Computed values

crystal  space group  functional  remark  mixing enthalpy with respect to P6/mmm MgPt2Zn3 and P6/mmm MgCu2Zn3 [meV/atom]
orthorhombic Zn6PtCu3Mg2  Imm2  HSEsol  doubtful  -9.762